Simulation summary

formula	symmetry	theory	heat of formation [eV atom⁻¹]
hexagonal SrGa₅	P6/mmm	MACE-MPA-0 (machine-learned potential)	-0.28